Compound; Case; Theory; Remark; Reaction barrier [eV]; Transition-state energy relative to the adsorbed products [eV]
otherwise H-terminated Si(110); "reaction BH2* + H* → BH* + H2(g) (elimination from an adsorbed fragment; the group's H leaves with the other site's H, and its B atom bonds to that site) at two bonded surface atoms (Si-BH2 and Si-H), periodic cell with a 1.25 nm² cross section"; HSE06-D3(BJ)//r²SCAN+rVV10 with a ωB97M-V cluster correction; "not checked against measurements; an unconfirmed saddle"; 2.21; 0.10